DFT results

According to HSE06 on r2SCAN geometries, an extra Ir atom in phosphosilicate glass with one P to eight Si (charge -1, Fermi level at mid-gap, mean over cells' lowest sites) (remark: not checked against measurements; the glass is a bond-switching model) has a formation energy with μ_Ir set to the energy of an isolated Ir atom of -0.95 eV.